At the rev-vdW-DF2 level, the reaction Cu(P(CH3)3)(acac)* → Cu(acac)* + P(CH3)3* on Al-terminated θ-CuAl2(001) precovered with 5.5 C2H5 per nm² (1.83 nm² cell, acac: acetylacetonate) (remark: this method missed its lab check on clean surfaces' barriers; the surface itself rearranges; the layer rearranges into a higher form than its reference, and a lower one may exist; a lower path, on which other bonds change too, may exist; it binds differently on the clean surface; the clean surface's value is doubtful) shows a difference in gas-referenced transition-state energy between the covered and clean surfaces (covered − clean) of 2.94 eV.